DFT results

| Formula | Space group | Functional | Result |
|---|---|---|---|
| Cs₂ThI₆ | Fm3̄m | MACE-MPA-0 (machine-learned potential) | arithmetic mean of the Voigt and Reuss shear moduli 3.21 GPa; VRH-averaged elastic modulus E 8.23 GPa; c11 9.46 GPa; c12 4.78 GPa; c44 3.96 GPa; ν (Hill average) 0.284 |
| C30H36Br2N2O4 | P-1 | HSE06+D3(BJ) | calculated Eg^dir 2.624 eV; directional harmonic mean hole mass ⟨1/mh*⟩⁻¹ 2.789 mₑ |